Formula	Case	Theory	Remark	Nuclear quadrupole coupling constant C_Q of ⁷¹Ga [MHz]	EFG tensor asymmetry
amorphous InGaZnO4 of low density (5.53 g/cm³)	Ga atom (bonded to 4 O; 2.86 Å from the defect) at interstitial H (charge -1; as a hydroxyl; nearest metals Ga at 2.4 Å, In at 2.8 Å, In at 2.8 Å, Ga at 2.9 Å and Zn at 2.9 Å)	r²SCAN	such values missed their lab check; a learned potential made the glass; it may ionize in a larger cell; metals trap two of the electrons, and in HSE06 such forms are almost never as stable as charge +1; includes a lasting rearrangement of the glass	-18.6	0.85